Calculations on the reaction Mo(C6H6)* → Mo(cyclo[CCHCHCHCHCH])* + H* on Mo/Si-terminated tetragonal MoSi2(110) with harmonic transition-state theory on RPBE//rev-vdW-DF2 yield a base-10 logarithm of the forward reaction rate constant in s⁻¹ at 200 °C of 0.0, a base-10 logarithm of the forward reaction rate constant in s⁻¹ at 300 °C of 2.2, a base-10 logarithm of the forward reaction rate constant in s⁻¹ at 400 °C of 3.7 and a base-10 logarithm of the per-site reverse rate constant in s⁻¹ at 300 °C and unit coverages of 7.9.
With harmonic transition-state theory on RPBE//rev-vdW-DF2, we obtain for RhCl(PF3)2* dissociation to Rh(PF3)2* + Cl* on Cl/Rh(211) with an initial coverage of 5.6 Cl atoms/nm² (surface cell area 1.78 nm²) (remark: a bond is so stretched that an adsorbate may be little more than its pieces; an adsorbed state may be short-lived; it may split as it lands; the saddle has no imaginary mode on a rigid slab; may be too fast, as any rise to the separated fragments isn't counted) a base-10 logarithm of the forward reaction rate constant in s⁻¹ at 200 °C of 10.9, a base-10 logarithm of the forward reaction rate constant in s⁻¹ at 300 °C of 11.2 and a base-10 logarithm of the forward reaction rate constant in s⁻¹ at 400 °C of 11.4.
With harmonic transition-state theory on r2SCAN+rVV10//rev-vdW-DF2, we obtain for the reaction Al(C2H5)2I* → Al(C2H5)2* + I* on Al/Cu-terminated η2-CuAl(001) (axes b < c < a) (remark: the same calculation in rev-vdW-DF2 missed its lab check on barriers; the saddle has no imaginary mode on a rigid slab) a base-10 logarithm of the forward reaction rate constant in s⁻¹ at 200 °C of 8.4, a base-10 logarithm of the forward reaction rate constant in s⁻¹ at 300 °C of 9.2, a base-10 logarithm of the forward reaction rate constant in s⁻¹ at 400 °C of 9.7, a base-10 logarithm of the per-site reverse rate constant in s⁻¹ at 300 °C and unit coverages of 10.0 and a log10 of the reaction probability per incident gas molecule at 300 °C of 0.0.
With harmonic transition-state theory on rev-vdW-DF2, we obtain for SiH3CH3(ads) → CH3(ads) + SiH3(ads) on NiSi2(111) (Si termination, Cl precoverage 9.5 nm⁻²) (surface cell area 1.15 nm²) (remark: this method missed its lab check on clean surfaces' barriers; the surface itself rearranges; the barrier may be too high, as the path starts above the reactants' lowest state; the layer rearranges into a higher form than its reference, and a lower one may exist) a base-10 logarithm of the forward reaction rate constant in s⁻¹ at 200 °C of -21.2, a base-10 logarithm of the forward reaction rate constant in s⁻¹ at 300 °C of -15.6 and a base-10 logarithm of the forward reaction rate constant in s⁻¹ at 400 °C of -11.7.
With harmonic transition-state theory on rev-vdW-DF2, we obtain for the reaction Cu(P(CH3)3)(Cp)* + H* → Cu(P(CH3)3)* + CpH* on Cu(111) (remark: this method missed its lab check on barriers; only an estimate, as no saddle converged) a base-10 logarithm of the per-site forward rate constant in s⁻¹ at 200 °C and unit coverages of 6.2, a base-10 logarithm of the per-site forward rate constant in s⁻¹ at 300 °C and unit coverages of 7.5, a base-10 logarithm of the per-site forward rate constant in s⁻¹ at 400 °C and unit coverages of 8.4 and a base-10 logarithm of the per-site reverse rate constant in s⁻¹ at 300 °C and unit coverages of 9.9.
With harmonic transition-state theory on rev-vdW-DF2, we obtain for the loss of one H atom from adsorbed BH3 to the Ir(111) surface, leaving BH2* and H*, at a chlorine precoverage of 7.8 atoms per nm² (surface cell area 1.03 nm²) (remark: this method missed its lab check on clean surfaces' barriers; the layer rearranges into a higher form than its reference, and a lower one may exist; the search may have missed a lower arrangement of the layer; the saddle is mainly another motion than the bond's breaking; further bonds break past the saddle) a base-10 logarithm of the forward reaction rate constant in s⁻¹ at 200 °C of 11.5, a base-10 logarithm of the forward reaction rate constant in s⁻¹ at 300 °C of 11.8 and a base-10 logarithm of the forward reaction rate constant in s⁻¹ at 400 °C of 12.0.
Calculations on the reaction N2H4* → 2 NH2* on Mo(110) precovered with 7.1 CO per nm² (1.12 nm² cell) with harmonic transition-state theory on r2SCAN+rVV10//rev-vdW-DF2 (remark: the same calculation in rev-vdW-DF2 missed its lab check on clean surfaces' barriers) yield a base-10 logarithm of the forward reaction rate constant in s⁻¹ at 200 °C of 4.9, a base-10 logarithm of the forward reaction rate constant in s⁻¹ at 300 °C of 6.4, a base-10 logarithm of the forward reaction rate constant in s⁻¹ at 400 °C of 7.5 and a base-10 logarithm of the per-site reverse rate constant in s⁻¹ at 300 °C and unit coverages of -14.0.
With harmonic transition-state theory on optB88-vdW//rev-vdW-DF2, we obtain for cyclo[CH(SiCl3)CHCHCHCH]* → (Cp)* + SiCl3* on the Sc/Si-terminated ScSi(010) surface (axes c < a < b) (remark: the same calculation in rev-vdW-DF2 missed its lab check on barriers; no saddle was found on the path) a base-10 logarithm of the forward reaction rate constant in s⁻¹ at 200 °C of 13.0, a base-10 logarithm of the forward reaction rate constant in s⁻¹ at 300 °C of 13.1, a base-10 logarithm of the forward reaction rate constant in s⁻¹ at 400 °C of 13.1, a base-10 logarithm of the per-site reverse rate constant in s⁻¹ at 300 °C and unit coverages of -8.0 and a log10 of the reaction probability per incident gas molecule at 300 °C of 0.0.
Calculations on the forward step from cyclo[CCHCH2CH2CHCHCHCH]* to cyclo[CCHCH2CHCHCHCHCH]* + H* on the Al/Cu-terminated (101) surface of θ-CuAl2 with harmonic transition-state theory on r2SCAN+rVV10//rev-vdW-DF2 (remark: the same calculation in rev-vdW-DF2 missed its lab check on barriers; the barrier may be too low, as DFT didn't follow the whole path) yield a base-10 logarithm of the forward reaction rate constant in s⁻¹ at 200 °C of 0.7, a base-10 logarithm of the forward reaction rate constant in s⁻¹ at 300 °C of 2.9, a base-10 logarithm of the forward reaction rate constant in s⁻¹ at 400 °C of 4.5 and a base-10 logarithm of the per-site reverse rate constant in s⁻¹ at 300 °C and unit coverages of 2.1.
With harmonic transition-state theory on rev-vdW-DF2, we obtain for the reaction Al(N(CH3)2)3* → Al(N(CH3)2)2* + N(CH3)2* on Al/Sc-terminated Al3Sc(111) precovered with 2.0 (MeCp) per nm² (surface cell area 2.03 nm²) (remark: this method missed its lab check on clean surfaces' barriers; the surface itself rearranges; may be too fast, as any rise to the separated fragments isn't counted) a base-10 logarithm of the forward reaction rate constant in s⁻¹ at 200 °C of 7.7, a base-10 logarithm of the forward reaction rate constant in s⁻¹ at 300 °C of 8.6, a base-10 logarithm of the forward reaction rate constant in s⁻¹ at 400 °C of 9.3 and a log10 γ (reaction probability per gas-phase collision with the surface, no blocking by the layer, 300 °C) of 0.0.
Calculations on the reaction Ru(chd)(CO)3* → Ru(cyclo[CH2CHCHCHCHCH])(CO)3* + H* on Ru(10-15) precovered with 1.2 chd per nm² (1.69 nm² cell, chd: 1,3-cyclohexadiene) with harmonic transition-state theory on optB88-vdW//rev-vdW-DF2 (remark: the same calculation in rev-vdW-DF2 missed its lab check on clean surfaces' barriers; an adsorbed state may be short-lived; no saddle, as the path falls straight to the products; may be too fast, as any rise to the separated fragments isn't counted) yield a base-10 logarithm of the forward reaction rate constant in s⁻¹ at 200 °C of 11.0, a base-10 logarithm of the forward reaction rate constant in s⁻¹ at 300 °C of 11.4 and a base-10 logarithm of the forward reaction rate constant in s⁻¹ at 400 °C of 11.6.
Calculations on CH2* → CH* + H* on D0₂₃-ZrAl3(110), Al-terminated with harmonic transition-state theory on optB88-vdW//rev-vdW-DF2 (remark: the same calculation in rev-vdW-DF2 missed its lab check on barriers) yield a base-10 logarithm of the forward reaction rate constant in s⁻¹ at 200 °C of 1.6, a base-10 logarithm of the forward reaction rate constant in s⁻¹ at 300 °C of 3.6, a base-10 logarithm of the forward reaction rate constant in s⁻¹ at 400 °C of 5.0 and a base-10 logarithm of the per-site reverse rate constant in s⁻¹ at 300 °C and unit coverages of 5.7.